orthorhombic Ir5MoZr6 (No. 65) / r2SCAN / imaginary part of the interband dielectric function at 3 eV 18 / imaginary part of the interband dielectric function at 5 eV 13
monoclinic Ag2Cu5Pd2 (No. 12) / r2SCAN / imaginary part of the interband dielectric function at 3 eV 8.4 / imaginary part of the interband dielectric function at 5 eV 4.8
monoclinic PtNb2Te6 (No. 12) / r²SCAN+rVV10 / imaginary part of the interband dielectric function at 0.5 eV 7.4 / imaginary part of the interband dielectric function at 0.75 eV 6.7 / imaginary part of the interband dielectric function at 1 eV 10 / imaginary part of the interband dielectric function at 1.25 eV 18 / imaginary part of the interband dielectric function at 1.5 eV 14 / imaginary part of the interband dielectric function at 2 eV 12
orthorhombic InPd5Sc2 (No. 55) / r2SCAN / imaginary part of the interband dielectric function at 3 eV 16 / imaginary part of the interband dielectric function at 5 eV 7.4
monoclinic Ru2Y2Si2B (No. 12) / r2SCAN / imaginary part of the interband dielectric function at 3 eV 13 / imaginary part of the interband dielectric function at 5 eV 8.9
tetragonal Mo5V4Zr (No. 123) / r2SCAN / imaginary part of the interband dielectric function at 0.5 eV 135 / imaginary part of the interband dielectric function at 0.75 eV 54 / imaginary part of the interband dielectric function at 1 eV 36 / imaginary part of the interband dielectric function at 1.25 eV 35 / imaginary part of the interband dielectric function at 1.5 eV 33 / imaginary part of the interband dielectric function at 2 eV 27
Ba2Pt4In3 (Cmce) / r2SCAN / imaginary part of the interband dielectric function at 0.5 eV 77 / imaginary part of the interband dielectric function at 0.75 eV 58 / imaginary part of the interband dielectric function at 1 eV 43 / imaginary part of the interband dielectric function at 1.25 eV 29 / imaginary part of the interband dielectric function at 1.5 eV 19 / imaginary part of the interband dielectric function at 2 eV 14
Sr4Pd4Si (P42/n) / r2SCAN / imaginary part of the interband dielectric function at 0.5 eV 52 / imaginary part of the interband dielectric function at 0.75 eV 44 / imaginary part of the interband dielectric function at 1 eV 28 / imaginary part of the interband dielectric function at 1.25 eV 22 / imaginary part of the interband dielectric function at 1.5 eV 16 / imaginary part of the interband dielectric function at 2 eV 10
Sr2RhPdZn (Imm2) / r2SCAN / imaginary part of the interband dielectric function at 3 eV 9.0 / imaginary part of the interband dielectric function at 5 eV 3.5
cubic CuIrHf2 (No. 225) / r2SCAN / imaginary part of the interband dielectric function at 3 eV 6.1 / imaginary part of the interband dielectric function at 5 eV 15
La2Cu7Al (P-4m2) / r2SCAN / imaginary part of the interband dielectric function at 0.5 eV 128 / imaginary part of the interband dielectric function at 0.75 eV 57 / imaginary part of the interband dielectric function at 1 eV 41 / imaginary part of the interband dielectric function at 1.25 eV 32 / imaginary part of the interband dielectric function at 1.5 eV 20 / imaginary part of the interband dielectric function at 2 eV 13
ScZrCS (P-3m1) / r2SCAN / imaginary part of the interband dielectric function at 3 eV 8.8 / imaginary part of the interband dielectric function at 5 eV 7.6
tetragonal AlPtMn2 (No. 119) / r2SCAN / imaginary part of the interband dielectric function at 3 eV 17 / imaginary part of the interband dielectric function at 5 eV 8.7
Ca2Pd3GaGe4 (P-4m2) / r2SCAN / imaginary part of the interband dielectric function at 0.5 eV 85 / imaginary part of the interband dielectric function at 0.75 eV 48 / imaginary part of the interband dielectric function at 1 eV 23 / imaginary part of the interband dielectric function at 1.25 eV 19 / imaginary part of the interband dielectric function at 1.5 eV 15 / imaginary part of the interband dielectric function at 2 eV 12
monoclinic Zn2Pd8Hf (No. 12) / r2SCAN / imaginary part of the interband dielectric function at 0.5 eV 71 / imaginary part of the interband dielectric function at 0.75 eV 49 / imaginary part of the interband dielectric function at 1 eV 41 / imaginary part of the interband dielectric function at 1.25 eV 37 / imaginary part of the interband dielectric function at 1.5 eV 30 / imaginary part of the interband dielectric function at 2 eV 22
trigonal Bi3Te2Se (No. 164) / r²SCAN+rVV10 / imaginary part of the interband dielectric function at 0.5 eV 14 / imaginary part of the interband dielectric function at 0.75 eV 14 / imaginary part of the interband dielectric function at 1 eV 14 / imaginary part of the interband dielectric function at 1.25 eV 14 / imaginary part of the interband dielectric function at 1.5 eV 17 / imaginary part of the interband dielectric function at 2 eV 34
orthorhombic NbZrB3 (No. 63) / r2SCAN / imaginary part of the interband dielectric function at 0.5 eV 53 / imaginary part of the interband dielectric function at 0.75 eV 41 / imaginary part of the interband dielectric function at 1 eV 32 / imaginary part of the interband dielectric function at 1.25 eV 28 / imaginary part of the interband dielectric function at 1.5 eV 25 / imaginary part of the interband dielectric function at 2 eV 21
tetragonal Au4Mg (No. 87) / r2SCAN / imaginary part of the interband dielectric function at 0.5 eV 37 / imaginary part of the interband dielectric function at 0.75 eV 30 / imaginary part of the interband dielectric function at 1 eV 41 / imaginary part of the interband dielectric function at 1.25 eV 18 / imaginary part of the interband dielectric function at 1.5 eV 12 / imaginary part of the interband dielectric function at 2 eV 6.9
monoclinic Sc6SiAs2Se3 (No. 12) / r2SCAN / imaginary part of the interband dielectric function at 3 eV 8.9 / imaginary part of the interband dielectric function at 5 eV 8.8
orthorhombic VNb2Si6 (No. 21) / r2SCAN / imaginary part of the interband dielectric function at 0.5 eV 31 / imaginary part of the interband dielectric function at 0.75 eV 13 / imaginary part of the interband dielectric function at 1 eV 14 / imaginary part of the interband dielectric function at 1.25 eV 15 / imaginary part of the interband dielectric function at 1.5 eV 18 / imaginary part of the interband dielectric function at 2 eV 23
hexagonal Al3RhZr3Si2 (No. 189) / r2SCAN / imaginary part of the interband dielectric function at 3 eV 17 / imaginary part of the interband dielectric function at 5 eV 10
HfTi3As4 (P3m1) / r2SCAN / imaginary part of the interband dielectric function at 0.5 eV 51 / imaginary part of the interband dielectric function at 0.75 eV 44 / imaginary part of the interband dielectric function at 1 eV 36 / imaginary part of the interband dielectric function at 1.25 eV 33 / imaginary part of the interband dielectric function at 1.5 eV 23 / imaginary part of the interband dielectric function at 2 eV 16
tetragonal Sn2Ru2LaB (No. 123) / r2SCAN / imaginary part of the interband dielectric function at 0.5 eV 33 / imaginary part of the interband dielectric function at 0.75 eV 16 / imaginary part of the interband dielectric function at 1 eV 15 / imaginary part of the interband dielectric function at 1.25 eV 16 / imaginary part of the interband dielectric function at 1.5 eV 16 / imaginary part of the interband dielectric function at 2 eV 13
hexagonal PbAgY (No. 189) / r2SCAN / imaginary part of the interband dielectric function at 3 eV 17 / imaginary part of the interband dielectric function at 5 eV 7.1